Q: What does r2SCAN meta-GGA give for PbSi₈C [R3m, rhombohedral]?
A: The formation energy is 0.37 eV/atom.

Q: What does HSE06 hybrid DFT give for PbHf₂KSe₆ [C2/c, monoclinic] (remark: doubtful: it includes the strain energy of another functional's geometry)?
A: The formation energy is -1.14 eV/atom.

Task: estimate the rev-vdW-DF2 result for Mo₂ZrS₈ [P3̄m1, trigonal].
Answer: formation energy -0.60 eV/atom

Task: estimate the PET-OMAD-S+D3(BJ) (machine-learned potential) result for Ca₄Cd₂As₂BiSb [Cm, monoclinic].
Answer: formation energy -0.87 eV/atom

Task: estimate the HSE06 hybrid DFT result for Ca₂RbCsP₂ [P4mm, tetragonal].
Answer: formation energy -0.85 eV/atom

Task: estimate the SevenNet-0 (machine-learned potential) result for Sr2IrO4 [P4/mmm].
Answer: formation energy -1.91 eV/atom

Task: estimate the r2SCAN meta-GGA result for CdAg₇ [Fmmm, orthorhombic].
Answer: formation energy -0.03 eV/atom

Q: What does TM give for Ti₂ZrHfO₈ [P422, tetragonal] (remark: doubtful: it includes the strain energy of another functional's geometry)?
A: The formation energy is -3.34 eV/atom.

Q: What does GGA-PBEsol give for SnInAu₆ [Cmmm, orthorhombic]?
A: The formation energy is -0.10 eV/atom.

Q: What does r2SCAN meta-GGA give for Al₄RhCo₃ [Im3̄m, cubic]?
A: The formation energy is -0.69 eV/atom.

Task: estimate the GGA-PBEsol result for La2MnIr4As3 [P-4m2] (remark: not the ground state).
Answer: formation energy -0.70 eV/atom

Task: estimate the r2SCAN meta-GGA result for PtLa₂O₄ [I4/mmm, tetragonal].
Answer: formation energy -2.49 eV/atom